DFT results

[HSE06] 4H-SiC, Be-Mg pair (Be_Si–Mg_Si), both defect sites at hexagonal (h) Si positions, net magnetization 2 μB in charge state 0 and 1 μB in charge state -1, with charge state -1 in a metastable structure (remark: the spin is unsure; the carrier changes its orbital on the way; such barriers missed their lab check, and real ones can be far lower): Marcus barrier for hole capture in charge state -1 = 0.13 eV
[r2SCAN on HSE06 geometries] cubic Y₂O₃ (space group No. 206), Zr-vacancy pair (Zr_Y–V_Y), charge -1, spin 1/2, on the Y site with 6 O at a mean 2.28 Å and the Y site with 6 O at a mean 2.28 Å, about C1 symmetry, nucleus: Y with 6 O at 2.11 to 2.40 Å, 2.4 Å from the atom with the most spin (remark: this charge is never the stable one): Voronoi spin population of the atom = -0.007 electrons